DFT results

## structurally rearranged amorphous Si3N4 surface bearing NH2 and NH groups, one impact of a neutral 50 eV Ar atom, angle of incidence 55° (normal = 0°), 1.34 Å from H 2.4 Å below the top and 1.36 Å from N 3.0 Å below the top, 0 K, depth below the topmost host atom, negative for positions above it
r²SCAN molecular dynamics results
remark: one trajectory, not a mean; a learned potential made the glass
projectile KE after 0.8 fs: 50.02 eV
projectile KE after 5 fs: 49.98 eV
projectile KE after 9.2 fs: 49.79 eV
projectile KE after 13.4 fs: 49.20 eV
projectile KE after 17.6 fs: 47.32 eV
projectile KE after 22 fs: 42.88 eV